Computed values

- RuFe2Pd in P4/mmm, -2.4% uniaxial strain along [100], other dimensions held: MACE-MPA-0 (machine-learned potential) strain-induced change in total energy 4.760 meV per atom, applied uniaxial stress (σ > 0 for tension) -4.717 GPa
- CoB in Cmcm, +2.4% uniaxial strain along [100], other dimensions held: PBEsol (remark: doubtful: it includes the strain energy of another functional's geometry) strain-induced change in total energy 16.54 meV per atom
- ordered Ge0.25Si0.75O2 in Immm, -1.5% uniaxial strain along [010]: rigid-ion Morse (force field) strain-induced change in total energy 2.243 meV per atom, applied uniaxial stress (σ > 0 for tension) -5.645 GPa
- Mg3CdZn4O8 in Pm, +3% biaxial strain in the (001) plane, other dimensions held: PBE strain-induced change in total energy 17.71 meV per atom, average in-plane stress (tensile positive) 7.147 GPa
- MoWSeTe3 in P3m1, -3% biaxial strain in the (0001) plane: rev-vdW-DF2 (remark: doubtful) strain-induced change in total energy 24.42 meV per atom
- Sn2ZrPtS4Se4, sheet, +3% uniaxial strain in its plane, at right angles to a shortest lattice vector: r2SCAN strain-induced change in total energy 7.594 meV per atom, uniaxial stress (tension positive) 2.013 N/m
- In9MgLa2 in P-3m1, -1.5% biaxial strain in the (0001) plane: PET-OMat-S (machine-learned potential) strain-induced change in total energy 3.046 meV per atom, average in-plane stress (tensile positive) -1.326 GPa
- ordered Sn0.125Si0.875 in Amm2, +2% biaxial strain in the (001) plane: r2SCAN strain-induced change in total energy 8.502 meV per atom, average in-plane stress (tensile positive) 3.049 GPa
- AlPtW6 in Pm-3, +1.5% biaxial strain in the (001) plane: PET-OMAD-S (machine-learned potential) strain-induced change in total energy 12.46 meV per atom, average in-plane stress (tensile positive) 8.421 GPa
- ReMoV2S8, isolated sheet, +4.5% uniaxial strain in its plane, at right angles to a shortest lattice vector, other dimensions held: CHGNet 0.3.0 (machine-learned potential) strain-induced change in total energy 8.846 meV per atom, uniaxial stress (tension positive) 1.736 N/m
- MoW2S3Se3 in Cm, -0.8% biaxial strain in the (001) plane: optB88-vdW strain-induced change in total energy 1.039 meV per atom, average in-plane stress (tensile positive) -1.066 GPa
- CdSn5O6 in Pmm2, +0.5% biaxial strain in the (001) plane: PBE+D3(BJ) strain-induced change in total energy 0.269 meV per atom, average in-plane stress (tensile positive) 0.681 GPa